Calculated properties

interstitial H atom in the vicinity of the a-HfO₂/a-InGaZn₄O₇ interface (depth of 1.1 Å in amorphous HfO₂ from interface 1, 1 O neighbor(s) in charge state +1, 1 Hf and 1 Zn neighbor(s) in charge state -1) was studied in r2SCAN (remark: one site in one model; shallow levels aren't counted), where its stable defect charge from VBM to CBM of amorphous InGaZn₄O₇ equals 1 e.
Within HISS, oxygen vacancy near the a-Al₂O₃/a-InGaZn₄O₇ interface (0.7 Å from interface 1 on the amorphous Al₂O₃ side) (remark: one site in one model; shallow levels aren't counted; includes a wider rearrangement of the stack; a lower structure may be missing) is found to have a stable defect charge from VBM to CBM of amorphous InGaZn₄O₇ of 2 e.